DFT results

At the DFT (PBEsol) level, the band of the antisymmetric N-H stretch of NH2 bonded to Hf and N (one mode per cell) at the reacting site after the step N-HfCl3* + N2H4 → N-HfCl2(NHNH2)* + HCl (earlier: HfCl4 binds at N-H and loses Cl as HCl) on (0001) face of beta-Si3N4 carrying 6.0 NH2 sites and 6.0 NH sites per nm² (in-plane cell area of 1.5 nm²) (remark: not checked against measurements; the product may have lower forms) shows an IIR per cell (E ⊥ surface) of 4.6 km/mol.